Simulation summary

## vitreous HfSiO₄, reaction Si-O + H2O → Si-OH + H-O of one molecule with one Si-O bond, at one 1.68 Å bond picked for a low product, with the attacked Si bonded to 4 O, and the leaving O to 2 Si at an angle of 130° to the bond, in the product
r2SCAN+rVV10 results
remark: a learned potential made the glass; other bonds change too
interatomic distance from the attacked Si center to the leaving-group O: 3.72 Å
distance between the attacked Si and the O of the molecule: 1.73 Å
distance d(O–H) between the molecule's O and the H being transferred: 2.30 Å
separation between the departing oxygen and the hydrogen being transferred: 0.96 Å

## clean Co(0001), ordered monolayer of the alkyne C14H26 (R-C≡CH → RCC* + ½ H2, R = dodecyl), 5.44 molecules per nm², 2 per cell
r2SCAN+rVV10 on rev-vdW-DF2 geometries results
remark: not checked against measurements
grafting energy per molecule from the vapour onto the ungrafted surface (favourable when negative): -2.84 eV
WF of the uncoated surface: 5.12 eV

## gaseous TaMe3
ωB97M(2)//PBE0-D3(BJ) results
remark: a ground state's spin is unsure
singlet–triplet gap, E(triplet) − E(singlet): 5.2 kJ mol⁻¹

## L12 VRh₃, (111) top surface, current along [10-1], single crystal with fully diffuse surfaces
r2SCAN + a Boltzmann size-effect model results
remark: not checked against measurements; its bulk resistivity comes from a calculation that missed its lab check
295 K resistivity of a square nanowire, 5 nm × 5 nm cross-section: 29.3 μΩ cm
295 K resistivity of a square nanowire, 10 nm × 10 nm cross-section: 19.7 μΩ cm
295 K resistivity of a square nanowire, 20 nm × 20 nm cross-section: 14.8 μΩ cm